First-principles data

Task: estimate the MS2 result for trigonal Mo2SSe2Te [P3m1, #156] (remark: doubtful: it includes the strain energy of another functional's geometry).
Answer: formation energy -0.61 eV per atom